DFT results

O vacancy near the interface of HfO2/SiO2 on Si(110), 1.9 Å into the amorphous SiO2 from interface 1, the upper (110) face of Si against SiO2, at a site bonded to 2 Si
functional: HSE06
remark: one site in one model
total spin moment in charge state 0: 0.00 μ_B
smallest Si-Si interatomic distance across the vacant site (charge state 0): 2.34 Å

Gd-doped antipolar orthorhombic Pbca ZrO2 with 12.5% Gd on the cation sites and 3.12% charge-compensating O vacancies on the O sites, clamped to the polar phase's (111) plane at 0% biaxial strain, in its own lowest orientation, one quasi-random Zr28Gd4O62 cell
functional: r2SCAN+rVV10
effective coordination number (ECN) of Gd: 6.8
mean bond length of gadolinium atoms: 2.321 Å
effective coordination number (ECN) of Zr: 6.6
mean bond length of zirconium atoms: 2.142 Å
effective coordination number (ECN) of O: 3.4
mean bond length of oxygen atoms: 2.154 Å